Simulation summary

Compound; Space group; System; Method; Result
(10-10) Hf2CN surface; P-3m1; film thickness 10.9 Å; PET-OMAD-S (machine-learned potential); γ_surf 2.3 J/m²
(110) ordered Sn0.25Si0.75 surface; C2/m; slab thickness 3.9 Å, H-passivated; MACE-MPA-0 (machine-learned potential); surface formation energy with respect to the bulk and H2 molecules 0.115 J/m²
HgKRbO2; Cmcm; -; PBE; CBM effective mass 0.80 m_e
AlB2P3; P3m1; silicon atom occupying a boron lattice site (site 1 of 2), 1/8 substitution; PBE; "unit-cell parameter a 3.461 Å; unit-cell edge length c 8.721 Å; average of the 4 shortest interatomic distances from the doping site 2.260 Å; ΔV_atom/V_atom 3.653 %"